Computed values

Formula  Space group  System  Functional  Inverse hole lifetime due to polar phonons in the impurity-free crystal at 900 K [per ps]  AMSET thermopower at 900 K for 10¹⁹ cm⁻³ hole doping [μV/K]
ScGeAsTe₄  Pnma  temperature: 900, bands: hse06, carriers: holes, doping: 19  AMSET without the carriers' screening of phonons (r²SCAN's bands fitted to HSE06's, with spin-orbit coupling)  88.6  257
Sn₃As₃P  I2₁3  temperature: 900, bands: hse06, carriers: holes, doping: 19  AMSET without the carriers' screening of phonons (r²SCAN's bands fitted to HSE06's, with spin-orbit coupling)  40.4  528
Sn₁₅Al₃NaK₂  P1  temperature: 900, bands: hse06, carriers: holes, doping: 19  AMSET without the carriers' screening of phonons (r²SCAN's bands fitted to HSE06's, with spin-orbit coupling)  60.6  476